Formula & Symmetry & System & Method & Remark & Highest-frequency Γ mode without LO–TO splitting [cm-1] \\
\hline
hexagonal KIF$_2$ & No. 194 & -1.5% biaxial strain in the (10-10) plane & LDA+SOC & without LO-TO splitting & 484 \\